Formula, Symmetry, Functional, Shortest Ge–neighbor distance in the first coordination shell [angstrom], d_max from Ge to its first coordination shell [angstrom]
Pt4SiGe3, Pm, GGA-PBEsol, 2.484, 2.987
SiGe2N4, No. 11, GGA-PBEsol, 1.825, 1.856